First-principles data

Crystal & Space group & System & Method & Calculated electronic band gap [eV] & measured \\
\hline
RuAsS & P21 & on the lattice of RuAsSe & hybrid DFT (HSE06) & 1.8 & unstrained RuAsS (arsenopyrite type, P21/c): optical gap 1.2 eV (298 K, approximate, diffuse reflectance) \\